DFT results

formula  space group  functional  result
Ba2SrAl2As4  C2/m, no. 12  r2SCAN+rVV10 shifted to the HSE06 gap  index of refraction along b at a wavelength of 589 nm 3.34; n (λ = 589 nm, E at 22° to a) 3.54; RI at 589 nm (42° from the c axis) 4.08
CdZnMnTe3  Imm2, no. 44  r2SCAN+rVV10 shifted to the HSE06 gap  a-axis refractive index at 589 nm 2.96; index of refraction along b at a wavelength of 589 nm 2.97; refractive index n in the crystallographic c direction at λ = 589 nm 2.99